GGA-PBE run on Ag6BiSbSe6 (R3, rhombohedral) finished: average electron effective mass = 0.38 mₑ
GGA-PBEsol run on Ba2ZrTiO6 (Amm2, orthorhombic), biaxially strained by +3% in the (001) plane, cell otherwise fixed finished: average electron effective mass = 1.05 mₑ
r²SCAN run on Cd3Pb5O8 (Imm2, orthorhombic) finished: average electron effective mass = 0.48 mₑ
GGA-PBEsol run on Pb2ZrTiO6 (I4mm, tetragonal) (remark: doubtful) finished: average electron effective mass = 0.83 mₑ
GGA-PBE run on MgZn4O5 (Cm, monoclinic) finished: average electron effective mass = 0.19 mₑ
GGA-PBE run on LaYTa2O8 (P2, monoclinic), +1% strain applied along the [010] axis (remark: doubtful: the result may have an error that comes from the set-up or the analysis) finished: average electron effective mass = 1.75 mₑ
revPBE+D3(BJ) run on In3GaSe3S, sheet, +2.4% biaxial strain in its plane finished: average electron effective mass = 0.19 mₑ
WC run on MgZnSeTe (Pmm2, orthorhombic), biaxially strained by +1.5% in the (001) plane, cell otherwise fixed finished: average electron effective mass = 0.12 mₑ